Al4MoNb [F222], under 15 GPa pressure by revTPSS -> computed E_gap 0.00 eV
zinc-blende InSb [F-43m], -1% uniaxial strain along [110] by WC -> computed E_gap 0.00 eV; vs measured: unstrained InSb (F-43m): band gap = 0.17 eV (298 K, direct)
In2NS [R-3m] by DFT (PBE) -> computed E_gap 0.00 eV
Sn5MgO6 [Pm], under 7.5 GPa pressure by HSE06@PBE -> computed E_gap 0.80 eV
SiGe7 [Pmm2], sheared by +2.25% between the [100] and [010] axes by DFT (PBE) -> computed E_gap 0.00 eV
RuHfB [P-62m] by DFT (PBE) -> computed E_gap 0.00 eV
Ga2InYO6 [P-3m1], under biaxial strain of -3% in the (0001) plane by HSE06@PBE -> computed E_gap 3.72 eV
YGaO3 [R-3c], constrained to the GaInO3 lattice by HSE06@PBE -> computed E_gap 5.70 eV